Simulation summary

ZrNbSr₂O₆ (space group No. 123) by PBE+U -> DOS near EF (about ±0.2 eV) 0.230 states/eV per atom, arithmetic mean of the Voigt and Reuss shear moduli 83.15 GPa, polycrystalline Young's modulus (Hill) 213.0 GPa, elastic stiffness coefficient c11 328.8 GPa, elastic stiffness coefficient c12 77.83 GPa, elastic stiffness coefficient c13 81.48 GPa
elemental selenium (Se) (space group No. 55) by PBE+D3(BJ) -> DOS near EF (about ±0.2 eV) 0.481 states/eV per atom, ΔE (vs. P3121 phase) 104.1 meV/atom
Ni₂Ir₃FeSi₃ (space group No. 156) by MACE-MPA-0 (machine-learned potential) (remark: without LO-TO splitting) -> ω_max(Γ) 378 cm^-1
Sb2Te3 (space group R-3m), at 2 GPa by PBE+D3(BJ) -> unit cell dimension a 4.220 Å, cell parameter along the c axis 29.33 Å, crystal density 6.897 g/cm³, mean nearest-neighbour (NN) spacing 3.011 Å, minimum first-shell distance around Te 2.984 Å, maximum first-shell Te–neighbour separation r_max 3.116 Å; vs observed: Sb2Te3 (R-3m) at ambient pressure: density 6.488 g/cm³; Sb2Te3 (tetradymite type, R-3m) at ambient pressure: a = 4.264, c = 30.453 Å